Calculated properties

Within WC, AlZn3Ni4 in I4/mmm, tetragonal (pressurized to 5 GPa) is found to have a calculated band gap of 0.00 eV.
Sr2CaAg3 in P4/mmm was studied in hybrid DFT (HSE06), where its calculated band gap equals 0.00 eV.
Within vdW-DF3-opt1, CdPb3SSe3 in Cm, monoclinic is found to have a calculated band gap of 0.81 eV.
NbV3N4 in Pmm2, orthorhombic was studied in hybrid DFT (HSE06), where its calculated band gap equals 0.00 eV.
BaCN2 in R-3m was studied in GLLB-SC, where its calculated band gap equals 6.18 eV.
Within PBEsol+D3(BJ), GaAlCu2Se2Te2 in C2, monoclinic is found to have a calculated band gap of 0.51 eV.
Ga3InNAs3 in Pm, monoclinic (+1% isotropic strain within the (010) plane) was studied in AM05, where its calculated band gap equals 0.00 eV.
VPt3Zn2 in P4/mmm was studied in DFT (PBEsol), where its calculated band gap equals 0.00 eV.